Calculated properties

At the r2SCAN on r2SCAN+rVV10 geometries level, a surface Mo atom (bonded to 2 O and 10 Mo, and to C of the adsorbate; 1.1 Å below the adsorbate-free surface's top heavy atom) beside intact adsorbed (benzene)(1,3-cyclohexadiene)ruthenium on (110) surface of molybdenum with a 2×1 superstructure of oxygen in threefold hollows at half-monolayer coverage (θ = 0.89 nm⁻²) (remark: partly dissociated, with a bond stretched by over 18%; at best metastable, as a reacted form is lower) shows a ground-state QTAIM charge of Mo of 0.68 e and a Bader charge on core-ionised Mo, counting the hole's positive charge of 0.22 e.